Calculated properties

Within DFT (r2SCAN), Sc4Pt3Au (R-3m) is found to have a principal EFG component Vzz at the Au site of -0.47 ×10²¹ V/m², a gold electric field gradient (EFG) asymmetry parameter of 0.00, a magnitude of e²qQ/h at the Au site of 6.24 MHz and a highest zero-field quadrupole resonance frequency of the Au nuclei of 3.12 MHz.

Within r2SCAN + spin-orbit coupling, Bi8Te9 (R-3m, no. 166) (remark: The undoped crystal's own electrons and holes change the coefficient by 10 μV/K or more up to 10²⁰ per cm³ at 300 K, up to 10²⁰ at 600 K and up to 10²⁰ at 900 K, and the second set's often at heavier doping and lower temperature too. Those values, of which some even have their sign reversed, hang on the overlap, and on giving electrons and holes the same relaxation time. r2SCAN can close a real gap. HSE06 gives these bands no gap) is found to have a relaxation-time-normalized electrical conductivity of the undoped crystal parallel to the c axis at 300 K of 0.81 ×10¹⁸ per Ω m s, a relaxation-time-normalized electrical conductivity of the undoped crystal parallel to the c axis at 600 K of 0.92 ×10¹⁸ per Ω m s and a relaxation-time-normalized electrical conductivity of the undoped crystal parallel to the c axis at 900 K of 1.5 ×10¹⁸ per Ω m s.

Zr–Ta–Ni glass (59 at.% Zr, 34 at.% Ta and 7 at.% Ni) was studied in DFT (r2SCAN) (remark: a learned potential made the glass), where its Young's modulus (Y) equals 63.537 GPa.

Pt3MnZr2Si4 (P-4m2, no. 115) was studied in r2SCAN + spin-orbit coupling, where its local orbital moment on Zr for spin quantisation along the c axis equals -0.004 μ_B and its local orbital moment on Mn for spin quantisation along the c axis equals 0.026 μ_B.

Within HSE06 + spin-orbit coupling, MgCaBaP2 (Cmc21, no. 36) is found to have a ni(600 K) of 5.6e+13 per cm³.

Within DFT (r2SCAN), Sc2FeRh (P4/mmm) is found to have a Curie temperature of 877 K, a mean-field critical temperature of 1130 K, a Weiss temperature θW of 1130 K, a magnon bandwidth of 647 meV, a Dsw of 1620 meV Å² and a micromagnetic exchange stiffness of 15 pJ/m.

Within DFT (r2SCAN), Co5RhPt2 (I4mm) is found to have a principal EFG component Vzz at the Pt site of 4.25 ×10²¹ V/m² and a platinum electric field gradient (EFG) asymmetry parameter of 0.79.

iridium triantimonide (Im-3, no. 204) (r²SCAN-relaxed geometry) was studied in G₀W₀@HSE06, where its computed band gap Eg equals 0.62 eV.

Within r2SCAN + spin-orbit coupling, SnIn2Ni9 (P4/mmm, no. 123) is found to have a MAE/V of -0.075 MJ/m³ and a magneto-crystalline anisotropy energy E_MCA of -0.0088 meV per magnetic atom.

MgHgO2 (R-3m) was studied in DFT (r2SCAN), where its principal EFG component Vzz at the Hg site equals -78.7 ×10²¹ V/m² and its mercury electric field gradient (EFG) asymmetry parameter equals 0.00.

A niobium substitutional on hafnium in HfCa6O8 (Fm-3m, no. 225) (growth conditions most conducive to defect formation) was studied in r2SCAN with HSE06 band edges, where its formation energy (charge +1, Fermi level at VBM) equals -3.96 eV, its formation energy (charge 0, Fermi level at VBM) equals 0.60 eV, its formation energy (charge -1, Fermi level at VBM) equals 5.68 eV, its formation energy (charge -2, Fermi level at VBM) equals 11.17 eV and its formation energy (charge -3, Fermi level at VBM) equals 17.94 eV.

Within r2SCAN + spin-orbit coupling, EuCs2I4 (I4/mmm, no. 139) is found to have a local orbital moment on Eu for spin quantisation along the c axis of -0.004 μ_B and a m_orb(Eu) for M ∥ a of -0.003 μ_B.